Simulation summary

GW (G0W0 from PBEsol) gives HfSn3S2Se6 (space group P3m1) (+1.6% biaxial strain in the (0001) plane) a computed band gap of 1.07 eV. GFN1-xTB (tight binding) gives MoW₂S₄Se₂ (space group No. 156) (+2% uniaxial strain along [0001], other dimensions held) a computed band gap of 1.12 eV. PW91 gives Ga₂In₂AsSb₃ (space group No. 8) a computed band gap of 0.00 eV. HSE gives CrSc₂N₂O₂ (space group No. 187) a computed band gap of 0.00 eV. GW (G0W0 from PBEsol) predicts that SnLi₂N₂ (space group No. 164) (+2.25% shear strain between [0001] and [1-100]) has a computed band gap of 2.98 eV. HSE gives PI₃ (space group No. 148) a computed band gap of 2.67 eV. HSE gives AlGaSc₂O₆ (space group No. 187) a computed band gap of 5.22 eV. HSE06@PBE predicts that a sheet of Ga2SeS has a computed band gap of 2.87 eV.